Calculations on interstitial Ni in wurtzite GaN (P63mc) (charge +2, 2 unpaired electrons) with DFT-PBEsol yield a nickel–gallium separation for the 4th to 6th closest neighbouring gallium atoms of 2.56 angstrom and a k$_{stretch}$(Ni–Ga) for the 4th–6th nearest Ga of 3.8 eV/Å².